DFT results

OFR2 gives Ga5NPAs3 (P1) (P1 ordering, 40% unlike pairs) (remark: doubtful: it includes the strain energy of another functional's geometry) an energy relative to the Cm order with 42% unlike pairs of 2.429 meV/atom.
r2SCAN+SOC predicts that Si3GeC4 (Cm) (Cm ordering, 38% unlike pairs) (remark: doubtful: it includes the strain energy of another functional's geometry) has an energy relative to the Cm order with 42% unlike pairs of -2.440 meV/atom.
PET-OMat-S+D3(BJ) (machine-learned potential) predicts that W2MoSe3STe2 (P1) (Cm order with 17% unlike pairs) has an energy relative to the Cm order with 42% unlike pairs of -5.869 meV/atom.